Compound  Symmetry  Theory  Onset of direct absorption at 1 per μm [eV]  Computed onset above band gap [eV]  Onset of direct absorption at 10 per μm [eV]  Direct absorption at 589 nm [per μm]  Efficiency of an ideal solar cell 0.5 μm thick by direct absorption [%]
C₂₄H₁₆O₄  C2, #5  r²SCAN+rVV10 shifted to the HSE06 gap  3.82  0.12  4.44  0.00  0.3
C15H20O3  P-1  r²SCAN+rVV10 shifted to the HSE06 gap  5.29  0.04  5.31  0.00  0.0
KBiCrCl₆  C2/c, #15  r²SCAN+U+rVV10 shifted to the HSE06 gap  3.19  0.05  4.28  0.00  0.9
K4PbF6  R-3c  r²SCAN shifted to the HSE06 gap + spin-orbit coupling  5.54  0.01  5.54  0.00  0.0
ε-magnesium hydroxyphosphate  -  r²SCAN shifted to the HSE06 gap  7.52  0.50  8.53  0.00  0.0
Rb2AlHF4  P4/mmm  r²SCAN shifted to the HSE06 gap  7.27  0.70  7.77  0.00  0.0
Tl₂SrTa₂O₇  I4/mmm, #139  r²SCAN shifted to the HSE06 gap  4.16  1.13  4.21  0.00  0.0
CuC10N2H6I4Cl2  P-1  r²SCAN+rVV10 shifted to the HSE06 gap  3.04  0.34  4.48  0.00  3.6
NaSb3O4Cl2  Amm2  r²SCAN shifted to the HSE06 gap  3.49  0.68  4.22  0.00  1.0
(NH4)2Co(SO4)2·6H2O  P21/c  r²SCAN+U+rVV10 shifted to the HSE06 gap  6.37  1.28  8.55  0.00  0.0
NaLiBrCl  P63mc  r²SCAN+rVV10 shifted to the HSE06 gap  6.27  0.02  6.87  0.00  0.0
C₆H₁₀F₆N₂Si  P2/c, #13  r²SCAN+rVV10 shifted to the HSE06 gap  5.48  0.02  5.54  0.00  0.0
CH4BaN6O4  P-1  r²SCAN+rVV10 shifted to the HSE06 gap  4.29  0.02  4.38  0.00  0.0
C38H30Cl2O2P2Ru  P-1  r²SCAN+rVV10 shifted to the HSE06 gap  4.36  0.44  4.41  0.00  0.0
Na₄BiInO₆  C2, #5  r²SCAN shifted to the HSE06 gap  3.35  0.33  3.73  0.00  2.1
Sr₃La₄O₉  R3, #146  r²SCAN shifted to the HSE06 gap  5.18  0.59  5.83  0.00  0.0